Calculated properties

Ca5Pd2 (C2/c), r2SCAN structure, axes b < c < a / PBEsol + Boltzmann transport with a constant mean free path (remark: the same calculation in r2SCAN missed its lab check) / apparent carrier concentration from the magnitude of the mean Hall coefficient at 295 K 2.26 ×10²² cm⁻³ / Hall mobility at 295 K normalized to a 1 nm mean free path 0.986 cm2/V·s
Ir₆Sn₅B₂ (P-62m), r2SCAN structure / r²SCAN with spin–orbit coupling + Boltzmann transport with a constant mean free path (remark: the same calculation in r2SCAN missed its lab check) / apparent carrier concentration from the magnitude of the mean Hall coefficient at 295 K 3.03 ×10²² cm⁻³ / Hall mobility at 295 K normalized to a 1 nm mean free path 0.649 cm2/V·s
Heusler ScNi₂Ga, r2SCAN structure / HSE06 + Boltzmann transport with a constant mean free path (remark: the same calculation in r2SCAN missed its lab check) / apparent carrier concentration from the magnitude of the mean Hall coefficient at 295 K 6.51 ×10²² cm⁻³ / Hall mobility at 295 K normalized to a 1 nm mean free path 1.12 cm2/V·s
HfGa (Pbcm), r2SCAN structure, axes c < b < a / r²SCAN with spin–orbit coupling + Boltzmann transport with a constant mean free path (remark: the same calculation in r2SCAN missed its lab check; so anisotropic that a polycrystal's value can lie far from the mean) / apparent carrier concentration from the magnitude of the mean Hall coefficient at 295 K 1.48 ×10²² cm⁻³ / Hall mobility at 295 K normalized to a 1 nm mean free path 1.40 cm2/V·s